Simulation summary

α-quartz SiO2 (space group P3221), B_Si-Cu_i pair, charge 0, C1 symmetry, local vibrational mode: the 2nd highest of 4, in a phonon gap
functional: PBEsol at r2SCAN's lattice
remark: its lab check passed, but had no case like this
harmonic frequency ω: 933 cm^-1

clean Si(111)-2×2 with adatoms, band of the antisymmetric Si-H stretch of SiH2 bonded to C and Si (one mode per cell) at the reacting site after the step SiH3CH3(g) → SiH2CH3* + H* (at an adatom and the nearest rest atom (bare Si and bare Si)), 1.5 nm² cell
functional: r2SCAN+rVV10
remark: the product may have lower forms
harmonic frequency ω: 2179 cm^-1
Morse-corrected vibrational frequency: 2100 cm^-1
harmonic wavenumber after deuteration (H → D): 1574 cm^-1

hydroxylated α-Al2O3(0001) with a bridging OH density of 15.3 nm⁻², band of the O-H stretch of hydrogen-bonded OH bonded to two Al (the 3rd highest in wavenumber of 3 such; one mode per cell) at the reacting site after the step O-H* + SiMe3Cl → O-SiMe3* + HCl, 1.4 nm² supercell
functional: r2SCAN+rVV10
remark: such values missed their lab check in r2SCAN+rVV10; the product may have lower forms
harmonic frequency ω: 3720 cm^-1
harmonic wavenumber after deuteration (H → D): 2708 cm^-1

monoclinic HfO2, V_Hf-H_i pair, charge -3, C1 symmetry, local vibrational mode: the highest of 2, mainly a stretch of O-H
functional: RPBE at r2SCAN's lattice
remark: rough, as the stretch pulls hard on its neighbours
harmonic frequency ω: 3084 cm^-1

pristine (0001) face of beta-Si3N4, band of the C-H stretch of CH2 bonded to C and N (the highest in wavenumber of 3 such; 2 modes per cell) at the reacting site after the step Hf(NEtMe)4 → Hf(NEtMe)3* + NEtMe*, 1.5 nm² supercell
functional: rev-vdW-DF2
remark: such values missed their lab check in r2SCAN+rVV10; the product may have lower forms
intensity-weighted harmonic frequency ΣI_iω_i/ΣI_i: 3010 cm^-1

wurtzite GaN, point defect N_i, charge -1, Cs symmetry, local vibrational mode: the highest of 5, mainly a stretch of N-N
functional: RPBE at r2SCAN's lattice
harmonic frequency ω: 1061 cm^-1